Compound; Case; Functional; Remark; Result
the aqueous cleavage of the Si-O bond of Si(OSiH3)F2-OSiH3 (a cluster model of SiO2) by HF; no further explicit waters, etchant at 1 mol/L, associative path; ωB97M-V/SMD//B3LYP-D4; this method missed its lab check; "largest free energy barrier at 25 °C measured from the reactants or any preceding minimum 107.8 kJ mol⁻¹; lg(k/s⁻¹) per bond from Eyring theory at 25 °C and c(etchant) = 1 mol/L -6.1; Eyring log(k2/M⁻¹ s⁻¹) per bond at 25 °C and infinite dilution -6.1"
the aqueous cleavage of the Si-Ge bond of SiH2(GeH3)-GeH3 (a cluster model of SiGe) by water; 3 further explicit waters, in pure water, an alternative to the lowest path found, direct path with no adduct; PBE0-D3(BJ)/SMD//B3LYP-D4; "this method missed its lab check; rough, as a constrained structure stands in for a saddle; ωB97M-V's barriers for Ge and SiGe are far above those from measured etch rates"; largest free energy barrier at 25 °C measured from the reactants or any preceding minimum 123.4 kJ mol⁻¹